compound	system	functional	remark	result
gas-phase ion-pair formation e⁻ + Sb(SMe)3 → Sb(SMe)2⁺ + SMe⁻ + e⁻	-	r2SCAN-D4//ωB97X-D3(BJ)	not checked against measurements	0 K thermochemical threshold energy 7.39 eV
m-zirconium(IV) oxide	silicon on the zirconium site (SiZr), charge -1, C1 symmetry, local vibrational mode: the highest of 2, mainly a stretch of O-Si	r²SCAN	its lab check passed, but had no case like this	Δω_harm (²⁸Si→³⁰Si at defect Si) -4.7 cm^-1; ¹⁶O → ¹⁸O isotope shift of the harmonic frequency for an O atom 1.66 Å from the defect Si atom -32.6 cm^-1